Computed values

A vanadium dopant on a niobium site (site 2 of 2) in TaNb₂N₃ (space group Imm2) (on 1 of 8 sublattice sites) was studied in r2SCAN+D3(BJ), where its density of states within about 0.4 eV of the Fermi level equals 0.106 states/eV per atom.

A barium dopant on a lanthanum site in La₂Ni₂Au (space group Cmmm) (Ba doping level: 25%) was studied in optB86b-vdW, where its density of states within about 0.4 eV of the Fermi level equals 0.774 states/eV per atom.